## tetragonal ScPd2Sb (space group I4/mmm, #139)
DFT-PBEsol results
lowest optical-branch frequency at the BZ center (negative for an imaginary mode): 84.76 1/cm

## Zn3Sc2Os (space group P4/mmm), on the lattice of Mg3Sc2Os
DFT-r2SCAN results
lowest optical-branch frequency at the BZ center (negative for an imaginary mode): 21.10 1/cm